With PBEsol, we obtain for TlAgS2 (Amm2) an atomic volume of 25.0 Å^3/atom.